AlHBr$_2$_ads → AlBr$_2$_ads + H_ads on aluminum-terminated Al$_3$Ta(110); optB88-vdW//rev-vdW-DF2 (remark: this method puts whole depositions too far uphill); reaction energy (each species adsorbed separately): 0.70 eV
decomposition of adsorbed CHCHC to adsorbed CHCC and adsorbed H on the nitrogen-terminated (10$\bar{1}$1) face of ε-TaN; RPBE//rev-vdW-DF2 (remark: not checked against measurements); reaction energy (each species adsorbed separately): -0.35 eV
detachment of CH$_3$NC(CH$_3$)NCH$_2$ from the Ru adatom of Ru(CH$_3$NC(CH$_3$)NCH$_2$)* on Ru(10$\bar{1}$1), with CH$_3$NC(CH$_3$)NCH$_2$ remaining on the surface; RPBE//rev-vdW-DF2 (remark: this method puts whole depositions too far uphill); reaction energy (each species adsorbed separately): -0.20 eV
reaction Ru(acac)2* → Ru(CH3C(O)CC(CH3)O)(acac)* + H* on Ru/Si-terminated CsCl-type RuSi(110), acac: acetylacetonate; r²SCAN+rVV10//rev-vdW-DF2 (remark: this method puts whole depositions too far uphill); reaction energy (each species adsorbed separately): 0.31 eV
methylated amorphous SiO$_2$ as a model for SiOCH, with 2.8 Si–CH$_3$ nm⁻² and 1.4 OH nm⁻², reaction [C2H3O2]* + CoCp2 → C5H5* + [C2H3O2]Co(C5H5) (CoCp2 = bis(cyclopentadienyl)cobalt) at a full inhibitor layer of acetic acid (bound by AcOH + OH* → C2H3O2* + H2O; 0.7 per nm²), simulation cell cross-section 1.45 nm²; HSE06-D3(BJ)//r²SCAN+rVV10 (remark: not checked against measurements; one patch of a glass that a learned potential made; the by-product is still bonded; the slab may have a lower form); reaction energy (from the separated reactants to an intermediate that still holds the by-product): 1.16 eV
loss of one B atom from adsorbed BBB to the Al/Ir-terminated IrAl(110) surface, leaving B2* and B*; optB88-vdW//rev-vdW-DF2 (remark: not checked against measurements); reaction energy (each species adsorbed separately): 0.31 eV
reaction CH3C(CH2)C(CH3)CH3* → dmbd* + H* on Al-terminated RuAl(100), dmbd: 2,3-dimethylbutadiene; optB88-vdW//rev-vdW-DF2 (remark: not checked against measurements); reaction energy (each species adsorbed separately): -0.16 eV
H-passivated Si(001)-(2×1), reaction H* + H* → H2(g) (recombinative desorption) with one atom from each of two neighbouring top atoms that aren't dimerised (GeH-H and GeH-H), periodic surface cell, 2.36 nm²; HSE06-D3(BJ)//r²SCAN+rVV10 with a ωB97M-V cluster correction (remark: not checked against measurements); reaction energy (to the separated products): -0.02 eV; reaction energy (to the adsorbed products, before desorption): -0.04 eV; desorption energy of the gaseous product: 0.03 eV